First-principles data

the gas-phase reaction CoCp2 + SiCl(OSiH3)3 → CoCpCl + Si(OSiH3)3(cyclo[CHCHCHCHCH]), second reactant: a molecular model of a chloride; surface modeled: silica
functional: r2SCAN-D4//ωB97X-D3(BJ)
remark: not checked against measurements
ΔH_rxn at 298 K: 110.9 kJ mol⁻¹

gas-phase insertion WH2Cp2 + SiHCl → WH(SiH2Cl)Cp2
functional: PW6B95-D3(BJ)//ωB97X-D3(BJ)
remark: the same calculation in ωB97M-V missed its lab check on transition metals' reaction enthalpies
ΔH_rxn at 298 K: -252.0 kJ mol⁻¹

gas-phase reaction of V(N(CH3)2)4 with SiH4 to form V(N(CH3)2)3(SiH3) and HN(CH3)2
functional: ωB97M-V//ωB97X-D3(BJ)
remark: not checked against measurements
ΔH_rxn at 298 K: 80.3 kJ mol⁻¹
Gibbs free energy of the products relative to the reactants at 100 °C and 1 bar: 59.6 kJ mol⁻¹
Gibbs free energy of the products relative to the reactants at 200 °C and 1 bar: 54.0 kJ mol⁻¹
Gibbs free energy of the products relative to the reactants at 300 °C and 1 bar: 48.5 kJ mol⁻¹
Gibbs free energy of the products relative to the reactants at 400 °C and 1 bar: 43.1 kJ mol⁻¹

gas-phase abstraction Ti(N(CH3)2)2Cl2 + Cl → Ti(CH3NCH2)(N(CH3)2)Cl2 + HCl
functional: r2SCAN-D4//ωB97X-D3(BJ)
remark: the same calculation in ωB97M-V missed its lab check on transition metals' reaction enthalpies
ΔH_rxn at 298 K: -75.0 kJ mol⁻¹

gas-phase oxidative addition TaHCp2 + PH3 → TaH2(PH2)Cp2
functional: r2SCAN-D4//ωB97X-D3(BJ)
remark: the same calculation in ωB97M-V missed its lab check on transition metals' reaction enthalpies; strong spin-orbit coupling is left out
ΔH_rxn at 298 K: -135.3 kJ mol⁻¹

gas-phase protolysis Ti(N(CH3)2)4 + (CH3)3CNH2 → Ti((CH3)3CNH)(N(CH3)2)3 + HN(CH3)2
functional: r2SCAN-D4//ωB97X-D3(BJ)
remark: the same calculation in ωB97M-V missed its lab check on transition metals' reaction enthalpies
ΔH_rxn at 298 K: 6.0 kJ mol⁻¹

the gas-phase ligand exchange HfH3Cl + SiH4 → HfH4 + SiH3Cl
functional: PBE0-D3(BJ)//ωB97X-D3(BJ)
remark: not checked against measurements
ΔH_rxn at 298 K: 137.9 kJ mol⁻¹

gas-phase oxidative-addition pathway from Rh(CH2CHCH2)(CO)2 + HBr to RhH(CH2CHCH2)Br(CO)2
functional: PW6B95-D3(BJ)//ωB97X-D3(BJ)
remark: the same calculation in ωB97M-V missed its lab check on transition metals' reaction enthalpies; the path may end in a higher isomer of the product
ΔH_rxn at 298 K: -38.3 kJ mol⁻¹

gas-phase insertion TaH3Cp2 + SiH2 → TaH2(SiH3)Cp2
functional: ωB97M-V//ωB97X-D3(BJ)
remark: this method missed its lab check on transition metals' reaction enthalpies
ΔH_rxn at 298 K: -261.9 kJ mol⁻¹
Gibbs free energy of the products relative to the reactants at 100 °C and 1 bar: -203.5 kJ mol⁻¹
Gibbs free energy of the products relative to the reactants at 200 °C and 1 bar: -187.2 kJ mol⁻¹
Gibbs free energy of the products relative to the reactants at 300 °C and 1 bar: -171.0 kJ mol⁻¹
Gibbs free energy of the products relative to the reactants at 400 °C and 1 bar: -154.7 kJ mol⁻¹

gas-phase oxidative-addition pathway from RuCl2(CO)2 + SiH2Cl2 to RuH(SiHCl2)Cl2(CO)2
functional: CCSD(T)//ωB97X-D3(BJ)
remark: the same calculation in ωB97M-V missed its lab check on transition metals' reaction enthalpies; a species has a lower, rearranged form; a species has a lower isomer
ΔH_rxn at 298 K: -55.0 kJ mol⁻¹

gas-phase ligand exchange between Si(CH2CH3)2(CH3)2 and Zn(C2H5)2 to form Si(CH2CH3)3(CH3) and Zn(C2H5)(CH3)
functional: ωB97M-V//ωB97X-D3(BJ)
remark: not checked against measurements
ΔH_rxn at 298 K: -10.4 kJ mol⁻¹
Gibbs free energy of the products relative to the reactants at 100 °C and 1 bar: -10.0 kJ mol⁻¹
Gibbs free energy of the products relative to the reactants at 200 °C and 1 bar: -9.7 kJ mol⁻¹
Gibbs free energy of the products relative to the reactants at 300 °C and 1 bar: -9.3 kJ mol⁻¹
Gibbs free energy of the products relative to the reactants at 400 °C and 1 bar: -8.9 kJ mol⁻¹

gas-phase protolysis MoH(NH2)Cp2 + NH3 → Mo(NH2)2Cp2 + H2
functional: ωB97M-V//ωB97X-D3(BJ)
remark: this method missed its lab check on transition metals' reaction enthalpies
ΔH_rxn at 298 K: 60.2 kJ mol⁻¹
Gibbs free energy of the products relative to the reactants at 100 °C and 1 bar: 75.8 kJ mol⁻¹
Gibbs free energy of the products relative to the reactants at 200 °C and 1 bar: 79.5 kJ mol⁻¹
Gibbs free energy of the products relative to the reactants at 300 °C and 1 bar: 82.8 kJ mol⁻¹
Gibbs free energy of the products relative to the reactants at 400 °C and 1 bar: 85.8 kJ mol⁻¹

the gas-phase oxidative addition Ir(CH2CHCH2)(CO)3 + CH3OH → IrH(CH2CHCH2)(CH3O)(CO)3
functional: ωB97M-V//ωB97X-D3(BJ)
remark: this method missed its lab check on transition metals' reaction enthalpies
ΔH_rxn at 298 K: 57.6 kJ mol⁻¹
Gibbs free energy of the products relative to the reactants at 100 °C and 1 bar: 116.5 kJ mol⁻¹
Gibbs free energy of the products relative to the reactants at 200 °C and 1 bar: 132.8 kJ mol⁻¹
Gibbs free energy of the products relative to the reactants at 300 °C and 1 bar: 149.1 kJ mol⁻¹
Gibbs free energy of the products relative to the reactants at 400 °C and 1 bar: 165.2 kJ mol⁻¹

gas-phase protolysis Nb((CH3)3CN)(N(CH3)2)3 + (CH3)3CNH2 → Nb((CH3)3CNH)((CH3)3CN)(N(CH3)2)2 + HN(CH3)2
functional: PW6B95-D3(BJ)//ωB97X-D3(BJ)
remark: the same calculation in ωB97M-V missed its lab check on transition metals' reaction enthalpies
ΔH_rxn at 298 K: -1.5 kJ mol⁻¹

gas-phase ligand exchange between TaH(CH3)2Cl2 and BH3 to form TaH2(CH3)Cl2 and BH2CH3
functional: CCSD(T)//ωB97X-D3(BJ)
remark: not checked against measurements
ΔH_rxn at 298 K: -1.7 kJ mol⁻¹

the gas-phase ligand exchange MoO2(acac)2 + AlCl3 → MoO2(acac)Cl + Al(acac)Cl2, acac: acetylacetonate
functional: PW6B95-D3(BJ)//ωB97X-D3(BJ)
remark: not checked against measurements
ΔH_rxn at 298 K: -126.1 kJ mol⁻¹

gas-phase abstraction reaction of HfI4 with SiCl3 to give HfI3 and SiCl3I
functional: PW6B95-D3(BJ)//ωB97X-D3(BJ)
remark: the same calculation in ωB97M-V missed its lab check on transition metals' reaction enthalpies; strong spin-orbit coupling is left out
ΔH_rxn at 298 K: 55.8 kJ mol⁻¹

silyl-transfer reaction MoO2I2 + SiHCl3 → MoO2(SiCl3)I + HI in the gas phase
functional: PW6B95-D3(BJ)//ωB97X-D3(BJ)
remark: not checked against measurements; a species has a lower, rearranged form
ΔH_rxn at 298 K: 117.6 kJ mol⁻¹

gas-phase proton-transfer reaction GaFI2 + HI → GaI3 + HF
functional: PBE0-D3(BJ)//ωB97X-D3(BJ)
ΔH_rxn at 298 K: -49.7 kJ mol⁻¹

gas-phase protolysis Pt(CH3)3Cp + PH3 → Pt(CH3)2(PH2)Cp + CH4
functional: PW6B95-D3(BJ)//ωB97X-D3(BJ)
remark: the same calculation in ωB97M-V missed its lab check on transition metals' reaction enthalpies
ΔH_rxn at 298 K: -91.6 kJ mol⁻¹

gas-phase insertion pathway from SiCl4 + GeH2 to GeH2ClSiCl3
functional: r2SCAN-D4//ωB97X-D3(BJ)
ΔH_rxn at 298 K: -166.6 kJ mol⁻¹

gas-phase proton-transfer reaction Al(C2H5)2(CH3O) + CH3OH → Al(C2H5)(CH3O)2 + C2H6
functional: PW6B95-D3(BJ)//ωB97X-D3(BJ)
ΔH_rxn at 298 K: -149.2 kJ mol⁻¹

gas-phase protolytic ligand exchange between NbI5 and (CH3)2NNH2 forming Nb(CH3N(CH3)NH)I4 and HI
functional: r2SCAN-D4//ωB97X-D3(BJ)
remark: the same calculation in ωB97M-V missed its lab check on transition metals' reaction enthalpies
ΔH_rxn at 298 K: -33.3 kJ mol⁻¹

gas-phase protolysis MoH2Cp2 + HBr → MoHCp2Br + H2
functional: r2SCAN-D4//ωB97X-D3(BJ)
remark: the same calculation in ωB97M-V missed its lab check on transition metals' reaction enthalpies
ΔH_rxn at 298 K: -68.5 kJ mol⁻¹

gas-phase abstraction reaction of SiF4 with SiCl3 to give SiF3 and SiCl3F
functional: r2SCAN-D4//ωB97X-D3(BJ)
ΔH_rxn at 298 K: 39.6 kJ mol⁻¹

the gas-phase protolysis Rh(CH2CHCHCH2)Cp + CH3SH → Rh(CH2CHCHCH2)(CH3S) + CpH
functional: CCSD(T)//ωB97X-D3(BJ)
remark: the same calculation in ωB97M-V missed its lab check on transition metals' reaction enthalpies
ΔH_rxn at 298 K: 131.4 kJ mol⁻¹

gas-phase proton-transfer reaction AlCl2F + HCl → AlCl3 + HF
functional: CCSD(T)//ωB97X-D3(BJ)
ΔH_rxn at 298 K: 26.6 kJ mol⁻¹

gas-phase proton-transfer reaction SiF2(OH)2 + H2O → SiF(OH)3 + HF
functional: ωB97M-V//ωB97X-D3(BJ)
ΔH_rxn at 298 K: 37.4 kJ mol⁻¹
Gibbs free energy of the products relative to the reactants at 100 °C and 1 bar: 40.7 kJ mol⁻¹
Gibbs free energy of the products relative to the reactants at 200 °C and 1 bar: 41.4 kJ mol⁻¹
Gibbs free energy of the products relative to the reactants at 300 °C and 1 bar: 41.9 kJ mol⁻¹
Gibbs free energy of the products relative to the reactants at 400 °C and 1 bar: 42.2 kJ mol⁻¹